First-principles data

formula & space group & system & functional & remark & result \\
\hline
beta-Ga2O3 & C2/m & Be on Ga's site next to a vacancy of O, charge 0, spin 1/2, on the Ga site with 4 O at a mean 1.84 Å and the O site with 3 Ga at a mean 1.91 Å, about Cs symmetry & DD-PBE0 on HSE06 geometries & this charge is never the stable one & net spin on all the Be atoms 0.04 electrons; net spin on all the Ga atoms 0.56 electrons; net spin on all the O atoms 0.40 electrons \\
gaseous Cd2(C7H14NS2)4 in the saturated vapor over solid Cd2(C7H14NS2)4 (C7H14NS2 has SMILES CC(C)N(C(=S)[S-])C(C)C) & - & molecular solid crystallizing in P21/c, primitive cell containing 2 formula units & r2SCAN+rVV10//rev-vdW-DF2 & the same calculation in rev-vdW-DF2 missed its lab check on differences between like compounds; melting and decomposition are ignored & mole fraction (at the temperature where the vapor pressure is 1 Torr) 8.3e-06 \\